1. Bi2O2Te (I4/mmm): SCAN N(E) within ~0.4 eV of EF 0.062 states/eV per atom
2. CaPtN (No. 131), N_i⁰ defect, 24-atom cell: PBEsol N(E) within ~0.4 eV of EF 0.330 states/eV per atom
3. TaW3 (P4/mmm), Mo substituting for W (next to 8 W), 1 in 24: PBEsol N(E) within ~0.4 eV of EF 0.403 states/eV per atom
4. Hf3Pt2Ag3 (No. 189): r²SCAN-L N(E) within ~0.4 eV of EF 0.540 states/eV per atom
5. Y5S7 (C2/m), neutral S vacancy (site 4 of 4), 36-atom cell: r2SCAN N(E) within ~0.4 eV of EF 0.203 states/eV per atom
6. La2PtCu3 (No. 69), Ag_Pt defect, 1 in 6: PBEsol N(E) within ~0.4 eV of EF 0.628 states/eV per atom
7. Mg3LaAl8 (No. 156), Ge_Al defect (site 1 of 4), 4.17% Ge: optB88-vdW N(E) within ~0.4 eV of EF 0.430 states/eV per atom
8. AgCu2 (No. 139), V_Cu⁰ defect, 27-atom cell: WC N(E) within ~0.4 eV of EF 0.281 states/eV per atom